First-principles data

r2SCAN+rVV10 predicts that a top Hf atom (originally bonded to 6 F; already out on the surface, 6.3 Å from its lattice site) carrying 2 NH2 (the surface has 2 F fewer) on fluorinated (1̄11) facet of m-HfO₂ carrying 18.3 F per square nanometre (reconstructed surface, 1.31 nm² cell) (remark: the surface has many rebuilt forms, and lower ones may exist; the surface is metastable, as it has a lower form) has a QTAIM charge of the Hf atom of 2.73 e, a total Bader charge of the ligands of -1.10 e, an outward displacement of the Hf atom of -0.71 Å, a shortest Hf-surface bond distance, d_min of 2.18 Å and a number of bonds still linking the Hf atom to the surface of 2. DFT-r2SCAN gives Hf on Zn's site in MgZn3Se4 (space group P-43m) (an ordered alloy) a Bader charge on Hf for defect charge state q = +2 of 2.07 e, a Bader charge on Hf for defect charge state q = +1 of 1.77 e and a Bader charge on Hf for defect charge state q = 0 of 1.89 e. DFT-r2SCAN gives a Hf atom occupying an Al lattice site (Hf_Al) in Al3 As4 In1 (space group P4̄3m) (alloy with an ordered atomic arrangement) a Bader charge on Hf for defect charge state q = +1 of 1.86 e. DFT-r2SCAN gives a Hf atom occupying an Al lattice site (Hf_Al) in Al3 In1 P4 (space group P4̄3m) (alloy with an ordered atomic arrangement) a Bader charge on Hf for defect charge state q = +1 of 1.95 e. r2SCAN+rVV10 predicts that the added Hf atom (originally bonded to 6 F) carrying 3 C2H5 (the surface has 3 F fewer) on HfF₄(100) surface with one added formula unit of HfF₄ (simulation cell with a 1.52 nm² cross-section parallel to the surface) has a QTAIM charge of the Hf atom of 2.33 e, a total Bader charge of the ligands of -1.46 e, an outward displacement of the Hf atom of 0.95 Å, a shortest Hf-surface bond distance, d_min of 2.19 Å and a number of bonds still linking the Hf atom to the surface of 2.